| crystal | space group | system | measured | functional | lattice parameter a [Å] | lattice parameter b [Å] | c-axis length [Å] | ρ_calc [g/cm^3] | average nearest-neighbor distance ⟨d_NN⟩ [Å] | distance from oxygen to the closest atom in its first coordination shell [Å] |
|---|---|---|---|---|---|---|---|---|---|---|
| MgGeO3 | Cm | +1% uniaxial strain along [100] | unstrained MgGeO3 (ilmenite, R-3): density = 4.97 g/cm³ | DFT-r2SCAN | 12.53 | 2.965 | 5.983 | 4.466 | 1.826 | 1.718 |